With mBEEF, we obtain for the (100) surface of Sc5GaTe4 (I4/m) (9.1 Å film) a density of states N(E) averaged over approximately E$_F$ ± 0.2 eV of 0.656 states/eV per atom.
With hybrid DFT (HSE06), we obtain for the (010) face of nickel gallium germanide Ni$_2$GaGe$_2$ (Pmmn) (8.2 Å slab) a density of states N(E) averaged over approximately E$_F$ ± 0.2 eV of 0.297 states/eV per atom.
With hybrid DFT (HSE06), we obtain for the (10-10) δ-Al$_3$Pd$_2$ surface (18.2 Å slab) a density of states N(E) averaged over approximately E$_F$ ± 0.2 eV of 0.222 states/eV per atom.
With DFT (PBEsol), we obtain for a (001) film of Sr5Sn2 (about 8 Å thick) a density of states N(E) averaged over approximately E$_F$ ± 0.2 eV of 0.717 states/eV per atom.